[HSE06+D3] LuScTe2BrCl [Pmm2, #25], -1.5% equibiaxial strain in (001): longest Lu–neighbour distance in the first coordination sphere = 3.004 Å, lattice strain perpendicular to the (001) planes = 0.622 %
[r²SCAN] LuO3 [Cmcm], -2% biaxial strain in the (001) plane: longest Lu–neighbour distance in the first coordination sphere = 2.226 Å, lattice strain perpendicular to the (001) planes = 1.786 %